Computed values

At the r²SCAN ΔSCF on r²SCAN+rVV10 geometries level, a surface Hf atom (bonded to 6 O, and to O of the adsorbate; 1.8 Å below the adsorbate-free surface's top heavy atom) beside the adsorbed product of the step O-Ta(NtBu)(NEt2)2* + H2O → O-Ta(NtBu)(NEt2)(OH)* + HNEt2 (earlier: Ta(NtBu)(NEt2)3 binds at O-H and loses NEt2 as HNEt2) on hydroxylated monoclinic HfO$_{2}$($\bar{1}$11) surface (2.3 terminal OH/nm², 2.3 bridging OH/nm²) (coverage 0.76 per nm²) (remark: its lab check passed, but had no case like this; its calibration, in a metal, may not carry over; the product may have lower forms; less sure for a transition metal in a compound) shows a Hf 4f7/2 binding energy (referenced to the vacuum level of the adsorbate-free surface, calibrated to one measured line) of 21.42 eV.